First-principles data

According to GFN1-xTB (tight binding), boron phosphide (#166) has an E − EZB of -121.5 meV/atom.
At the PET-OMat-S (machine-learned potential) level, BaCu2HfS4 (#23) (+2.4% uniaxial strain parallel to [100]) shows a mean atomic volume of 24.7 Å3/atom.
At the PET-MAD-S 1.6 (machine-learned potential) level, wurtzite-derived Mg2SbN3 shows a lattice thermal conductivity (κxx + κyy + κzz)/3 at room temperature of 39.26 W/m·K and a κl,avg (300 K, no isotope scattering) of 40.79 W/m·K.
At the HISS level, LaScIn (P4/nmm) shows a D(E) averaged from about 0.2 eV below to about 0.2 eV above EF of 1.123 states/eV per atom.